Calculations on Hg5Cl4 [C2/m] with r²SCAN+rVV10 yield a theoretical E_gap of 2.19 eV.
Calculations on ordered K0.5Li0.5Br [Fd-3m] with HSE06 yield a theoretical E_gap of 5.66 eV.
Calculations on CaLaB2N2 [Amm2] with r²SCAN yield a theoretical E_gap of 0.00 eV.
Calculations on BaGa2As2 [P21/c] with HSE06 yield a theoretical E_gap of 1.68 eV.
With HSE06, we obtain for LiBiSe2 [I41/amd] a theoretical E_gap of 0.85 eV.
With r²SCAN, we obtain for Ac2Mo3Si4 [P21/c] a theoretical E_gap of 0.00 eV.
Calculations on PrBi2AuO4 [P4/mmm] with HSE06 (remark: 4f levels left out) yield a theoretical E_gap of 1.25 eV.
With r²SCAN+rVV10, we obtain for NaBr2Cl [P4/mmm] a theoretical E_gap of 1.37 eV.